First-principles data

Formula	Symmetry	Functional	Net moment [μB/atom]
La2MgZrS6	P21/c	r²SCAN+rVV10	0.00
Tl2Ag2HgZn3As4Se12	P1	r²SCAN	0.00
TiNbRu2	Pm-3m	r²SCAN	0.00
TlMoF4	P21/c	r²SCAN	0.00
Ca2PO3N	Pnma	r²SCAN	0.00
CuTeSe	P3m1	vdW-DF3-opt2	0.00
TiWO5	P4/n	r²SCAN+U	0.00
K3H2	P-3m1	r²SCAN	0.00